Crystal & Space group & System & Method & Remark & Result \\
\hline
Hf3ZrCr2Mn6 & R3m & - & DFT-PBEsol & - & mean atomic volume 13.9 Å^3/atom \\
Ti2TaNi & P4/mmm & (110) surface, 8.4 Å film & DFT-PBEsol & - & surface energy γ 2.24 J/m² \\
AlIn₂PAs₂ & I4̄m2, no. 119 & Te incorporated on the As sublattice, 25% Te & DFT (LDA) & - & computed E_gap (HOMO-LUMO) 0.000 eV \\
W3Te4 & R-3 & (10-11) surface, 14.1 Å film & DFT-HSE06 & doubtful: it includes the strain energy of another functional's geometry & surface energy γ 0.26 J/m² \\
Nb2Co3Al & P63/mmc & - & MACE-MPA-0 (machine-learned potential) & - & bulk elastic modulus 199 GPa \\
Sn₅S₆ & C2/m, no. 12 & (010) surface plane, 11.2 Å film & DFT-HSE06 & - & ionisation energy 5.24 eV \\
Zn₂CdS₃ & Cm, no. 8 & Ag incorporated on the Cd sublattice (site 2 of 2), 1 in 6 & AM05 & - & computed max. energy gap near E_F 1.452 eV; computed E_gap (HOMO-LUMO) 0.000 eV \\
Sn₂GaPd₉ & P4/mmm, no. 123 & - & optB88-vdW & - & single-crystal elastic constant C33 178.1 GPa; single-crystal elastic constant C44 58.56 GPa; Poisson's ratio ν_H in the Hill approximation 0.367 \\
K2MgSnTe4 & I-42m & - & DFT-r2SCAN & - & unit cell dimension a 8.735 angstrom; length of lattice vector c 7.321 angstrom \\
MnSbTe & P2₁/c, no. 14 & (001) surface plane, 11.8 Å film & DFT-PBEsol & - & electronic density of states near the Fermi level (within about 0.2 eV) 0.563 states/eV per atom; DOS spin polarization near E_F -59.32 %; maximum local spin moment 2.739 μ_B \\
Mo₂TiSe₆ & P3m1, no. 156 & Te incorporated on the Se sublattice (site 6 of 6), 1 in 24 & r2SCAN+rVV10 & - & unit cell dimension a 3.373 angstrom; length of lattice vector c 19.45 angstrom; average distance from the impurity site to the 3 nearest atoms 2.708 angstrom; lattice volume change on a per-atom basis 1.157 % \\
Au₂Ba₅O₈ & I4/mmm, no. 139 & - & DFT-HSE06 & - & computed band gap 2.85 eV \\
BiNiIn & F4̄3m, no. 216 & (110) surface plane, 6.7 Å film & DFT-r2SCAN & - & electronic density of states near the Fermi level (within about 0.2 eV) 0.620 states/eV per atom \\
Al₅Ni₂Pt₂Rh & P4/mmm, no. 123 & (110) surface plane, 8.3 Å film & DFT-HSE06 & - & work function φ 4.85 eV \\
AlIn₂ & Fddd, no. 70 & neutral vacancy on the In sublattice (13-fold site), 36-atom cell, In-rich & DFT-PBEsol & - & formation energy 0.62 eV \\
Mo₂VTi₂ & R3̄m, no. 166 & (0001) surface plane, 4.5 Å film & GAM & - & computed band gap 0.00 eV \\
Cu2ZnSnS4 & Pmn21 & Bi substituting for S (site 3 of 3), 1 in 16 & MACE-MPA-0 (machine-learned potential) & - & substitutional energy 1.85 eV \\
Mg₅Ca₂As₃N₂ & I4/mmm, no. 139 & - & SG4 & - & electronic density of states near the Fermi level (within about 0.4 eV) 0.485 states/eV per atom \\
WPt5Cu4 & P4/mmm & (101) surface, 10.9 Å film & PET-OMat-S (machine-learned potential) & - & surface energy γ 1.91 J/m² \\
LaRh2Zn5 & Immm & (010) surface, 3.7 Å film & DFT-HSE06 & - & work function φ 3.80 eV \\
Hg₆Cd₃ZnS₂Te₈ & Cm, no. 8 & - & DFT-PBEsol & - & mean atomic volume 31.8 Å^3/atom \\
Ga₇P₄As₃ & Imm2, no. 44 & Pb incorporated on the Ga sublattice (next to 3 As and 1 P), 1 in 14 & DFT-r2SCAN & - & substitutional energy 2.20 eV \\
ZnSrB₂O₅ & C2, no. 5 & neutral vacancy on the B sublattice, 27-atom cell & DFT-r2SCAN & - & total magnetization of the cell 1 μ_B; maximum local spin moment 0.490 μ_B \\
Ni₃Mo₂Mg & P4/mmm, no. 123 & - & DFT-PBEsol & - & electronic density of states near the Fermi level (within about 0.4 eV) 0.787 states/eV per atom \\